Formula; Symmetry; Functional; Remark; Result; observed
CoFeAu2O4; R-3m; r2SCAN+U; -; calculated direct band gap 0.81 eV; -
CsCuPTe2Se; P21/c; HSE06; -; "calculated direct band gap 1.89 eV; calculated fundamental gap including spin–orbit effects 1.57 eV"; -
CdO2; Pbca; r2SCAN; -; calculated direct band gap 1.81 eV; -
cinnabar mercuric telluride; -; r2SCAN; -; calculated direct band gap 1.09 eV; HgTe (zincblende, F-43m): band gap 0.0 eV (298 K, zero-gap, direct)
Tl2La2Ag4ThTe8; C2/m; HSE06; -; calculated direct band gap 1.99 eV; -
RhSbSe; P213; HSE06; -; calculated direct band gap 1.54 eV; -
BeB2O4; R-3; B3LYP; -; "calculated direct band gap 9.89 eV; theoretical density 3.14 g/cc; energy relative to competing phases 29 meV atom⁻¹"; -
Ag2CdSnSe3S; Cm; HSE06; -; calculated direct band gap 0.82 eV; -
Co4Al2O9; P-3c1; HSE06; -; calculated direct band gap 4.03 eV; -
calcite-type gallium borate; -; HSE06; -; "calculated direct band gap 6.24 eV; calculated fundamental gap including spin–orbit effects 6.24 eV; theoretical density 4.98 g/cc; energy relative to competing phases -8 meV atom⁻¹"; -
RbSc2NbO6; C2/m; PBE0; -; "calculated direct band gap 6.13 eV; theoretical density 3.48 g/cc"; -
NaBa3Nd3Si6O20; Ama2; HSE06; 4f levels left out; calculated direct band gap 6.40 eV; -
ZnSnAsP; I2_12_12_1; HSE06; -; calculated direct band gap 1.14 eV; -
LaYO2(O2); Cm; HSE06; -; calculated direct band gap 5.59 eV; -
Hg2SnS2Br2; P2_1/c; HSE06; -; "calculated direct band gap 2.84 eV; calculated fundamental gap including spin–orbit effects 2.67 eV"; -
AgHg3Ti3NbO12; R3; r2SCANh; -; "calculated direct band gap 3.02 eV; calculated fundamental gap including spin–orbit effects 2.91 eV; theoretical density 8.18 g/cc; energy relative to competing phases 63 meV atom⁻¹"; -